Simulation summary

r2SCAN+rVV10 gives melt-quenched amorphous Zn–Ge–Al–O (30.6 at.% Zn, 8.9 at.% Ge, 4.9 at.% Al and 55.7 at.% O) (remark: a learned potential made the glass) a density of 5.020 g/cm³, a Young's modulus of 88.2 GPa, a mean coordination of the cations of 4.25, a mean bond length of 1.924 Å and a formation energy of -1.81 eV/atom.